DFT results

Q: What does r2SCAN+rVV10 give for alpha-CaAlF5?
A: The magnetization M is 0.00 μB per atom.

Task: estimate the r2SCAN+rVV10 result for Ca2Co3As4 in P-4m2.
Answer: max. atomic moment 0.83 μ_B, saturation magnetisation μ_0M_s 0.18 T, magnitude of the spin polarization at the Fermi level 5 % and energetic preference for ferromagnetism over the lowest-lying alternative ordering 5 meV per magnetic atom

Task: estimate the hybrid DFT (HSE06) result for Mg3MnTe4 in I-42m.
Answer: theoretical band gap E_g 3.16 eV

Q: What does derived from Eliashberg theory (on r2SCAN's linear response, with PBEsol's spin-orbit correction) give for Ti5BSb3 in P6_3/mcm?
A: The J_d (clean limit) is 0.00 MA/cm².